Computed values

Formula, Case, Theory, Remark, Result
"InGaZnO₄ (amorphous, low density, 5.24 g/cm³)", "In atom (bonded to 4 O; to 5 O without the defect; 2.28 Å from the defect) at an O vacancy (charge 0; the missing O was bonded to 1 In, 1 Ga and 1 Zn; nearest metals Ga at 1.5 Å, Zn at 1.7 Å, In at 2.3 Å, Zn at 3.0 Å and Zn at 3.2 Å)", HSE06 on r²SCAN geometries, "such values missed their lab check, which had only other elements; a learned potential made the glass; the structure isn't a minimum in HSE06", nuclear quadrupole interaction constant C_Q(¹¹⁵In) 410 MHz
amorphous In-Ga-Zn oxide (In:Ga:Zn = 10:1:1), "In atom (bonded to 6 O at 2.09 to 2.26 Å), defect-free, quenched sample 2", HSE06 on r²SCAN geometries, "such values missed their lab check, which had only other elements; a learned potential made the glass", nuclear quadrupole interaction constant C_Q(¹¹⁵In) 204 MHz
a-InGaO (In:Ga = 1:1), "In atom (bonded to 6 O at 2.13 to 2.42 Å), non-defective cell, melt-quench realization 3", HSE06 on r²SCAN geometries, "such values missed their lab check, which had only other elements; a learned potential made the glass", nuclear quadrupole interaction constant C_Q(¹¹⁵In) 158 MHz
a-InZnO (In:Zn = 1:1), "In atom (bonded to 5 O; 2.92 Å from the defect) at interstitial H (charge +1; as a hydroxyl; nearest metals Zn at 2.2 Å, Zn at 2.3 Å, In at 2.4 Å, Zn at 2.8 Å and In at 2.9 Å)", HSE06 on r²SCAN geometries, "such values missed their lab check, which had only other elements; a learned potential made the glass", nuclear quadrupole interaction constant C_Q(¹¹⁵In) 106 MHz
amorphous In-Ga-Zn oxide (In:Ga:Zn = 3:1:2), "In atom (bonded to 5 O and 1 H; to 6 O without the defect; 2.10 Å from the defect) at an O vacancy holding two H (charge 0; as two H on metals; the missing O was bonded to 2 In and 1 Ga; nearest metals In at 1.8 Å, Ga at 2.1 Å, In at 2.4 Å, Ga at 3.1 Å and Zn at 3.4 Å)", HSE06 on r²SCAN geometries, "such values missed their lab check, which had only other elements; a learned potential made the glass; includes a lasting rearrangement of the glass", nuclear quadrupole interaction constant C_Q(¹¹⁵In) -198 MHz
amorphous In-Ga-Zn-O (In:Ga:Zn = 4:1:1), "In atom (bonded to 5 O and 1 H; to 6 O without the defect; 2.13 Å from the defect) at an O vacancy holding two H (charge 0; as two H on metals; the missing O was bonded to 2 In, 1 Ga and 1 Zn; nearest metals Ga at 2.0 Å, In at 2.4 Å, Zn at 2.4 Å, In at 2.5 Å and In at 3.2 Å)", LAK on r²SCAN geometries, "such values missed their lab check, which had only other elements; a learned potential made the glass", nuclear quadrupole interaction constant C_Q(¹¹⁵In) 237 MHz
amorphous In-Ga-Zn-O (In:Ga:Zn = 2:1:1), "In atom (bonded to 6 O; 3.40 Å from the defect) at interstitial H (charge -1; as a hydroxyl; nearest metals Zn at 2.4 Å, Zn at 2.5 Å, In at 2.6 Å, In at 2.8 Å and In at 3.0 Å)", r2SCAN, "such values missed their lab check, which had only other elements; a learned potential made the glass; metals trap two of the electrons, and in HSE06 such forms are almost never as stable as charge +1", nuclear quadrupole interaction constant C_Q(¹¹⁵In) -154 MHz; quadrupolar asymmetry 0.85
amorphous In-Ga-Zn-O (In:Ga:Zn = 4:2:3), "In atom (bonded to 4 O at 2.04 to 2.12 Å), non-defective cell, melt-quench realization 2", HSE06 on r²SCAN geometries, "such values missed their lab check, which had only other elements; a learned potential made the glass", nuclear quadrupole interaction constant C_Q(¹¹⁵In) -277 MHz
amorphous In-Ga-Zn-O (In:Ga:Zn = 3:1:1), "In atom (neighbours O at 2.09, 2.14, 2.20 and 2.24 Å; H at 1.82 Å; nearest metal Ga at 3.17 Å; 1.82 Å from the defect) at an O vacancy holding two H (charge +2; as one H on metal and a hydroxyl; the missing O was bonded to 3 In; nearest metals In at 1.8 Å, In at 2.5 Å, In at 2.7 Å, Zn at 3.3 Å and In at 3.5 Å)", r2SCAN, "such values missed their lab check, which had only other elements; a learned potential made the glass; the sign means little, as η is near 1", nuclear quadrupole interaction constant C_Q(¹¹⁵In) -136 MHz; quadrupolar asymmetry 0.96
amorphous In-Ga oxide (In:Ga = 2:1), "In atom (bonded to 6 O; 3.89 Å from the defect) at an O vacancy holding one H (charge -1; as H on metal; the missing O was bonded to 2 In and 1 Ga; nearest metals In at 1.8 Å, In at 2.2 Å, Ga at 2.9 Å, Ga at 3.2 Å and Ga at 3.2 Å)", LAK on r²SCAN geometries, "such values missed their lab check, which had only other elements; a learned potential made the glass; it may ionize in a larger cell; metals trap two of the electrons, and in HSE06 such forms are almost never as stable as charge +1; the sign means little, as η is near 1", nuclear quadrupole interaction constant C_Q(¹¹⁵In) 43 MHz
amorphous In-Ga-Zn-O (In:Ga:Zn = 5:1:3), "In atom (bonded to 6 O; 3.63 Å from the defect) at an O vacancy (charge 0; the missing O was bonded to 1 Ga and 2 Zn; nearest metals Ga at 1.6 Å, Zn at 1.7 Å, Zn at 1.7 Å, Zn at 3.0 Å and Zn at 3.2 Å)", HSE06 on r²SCAN geometries, "such values missed their lab check, which had only other elements; a learned potential made the glass", nuclear quadrupole interaction constant C_Q(¹¹⁵In) 259 MHz
amorphous In₂O₃, "In atom (neighbours O at 2.12, 2.14, 2.15, 2.18 and 2.18 Å; nearest metal In at 3.18 Å; 2.69 Å from the defect) at interstitial H (charge +1; as a hydroxyl; nearest metals In at 2.7 Å, In at 2.7 Å, In at 2.8 Å, In at 3.1 Å and In at 3.3 Å)", r2SCAN, "such values missed their lab check, which had only other elements; a learned potential made the glass; includes a lasting rearrangement of the glass", nuclear quadrupole interaction constant C_Q(¹¹⁵In) 191 MHz; quadrupolar asymmetry 0.32
amorphous In-Ga-Zn oxide (In:Ga:Zn = 2:2:1), "In atom (bonded to 5 O; 3.87 Å from the defect) at interstitial H (charge -1; as H on metal; nearest metals In at 1.9 Å, In at 1.9 Å, Zn at 3.0 Å, Ga at 3.3 Å and In at 3.4 Å)", LAK on r²SCAN geometries, "such values missed their lab check, which had only other elements; a learned potential made the glass; usually not the lowest form at this charge", nuclear quadrupole interaction constant C_Q(¹¹⁵In) 230 MHz